Within r2SCAN, BaLaGa$_{3}$O$_{7}$ [Cmm2] is found to have a magnetic moment of 0.00 μB per atom.
IrSnSb [F$\bar{4}$3m] was studied in r2SCAN, where its magnetic moment equals 0.00 μB per atom.
Within HSEsol, chalcopyrite MgSiP$_{2}$ [I$\bar{4}$2d] is found to have a magnetic moment of 0.00 μB per atom.
Within r2SCAN+rVV10, Bi$_{3}$InO$_{6}$ [R$\bar{3}$] is found to have a magnetic moment of 0.00 μB per atom.